| Formula | System | Theory | Remark | log10 of the uptake selectivity for W(110) over Si<sub>3</sub>N<sub>4</sub> (ratio of rates) at 150 °C | log10 of the uptake selectivity for W(110) over Si<sub>3</sub>N<sub>4</sub> (ratio of rates) at 250 °C | log10 of the uptake selectivity for W(110) over Si<sub>3</sub>N<sub>4</sub> (ratio of rates) at 350 °C |
|---|---|---|---|---|---|---|
| clean W(110) vs. a-Si<sub>3</sub>N<sub>4</sub> bearing 4.3 NH<sub>2</sub>/nm² and 4.3 NH/nm² | initial uptake of tetraisopropoxohafnium after the inhibitor bis(dimethylamino)dimethylsilane (100 Pa; a full layer wherever it stays), P<sub>prec</sub> = 10 Pa | transition-state theory on optB88-vdW//r2SCAN+rVV10 (no better than guessing on published processes) | r2SCAN+rVV10 missed its lab check on sticking probabilities; first steps on ideal surfaces, not a film's selectivity; one patch of a glass that a learned potential made; the slab has a lower form; this approach missed its lab check on selectivity; uptake on W(110) may be too high | -12.9 | -12.4 | -11.8 |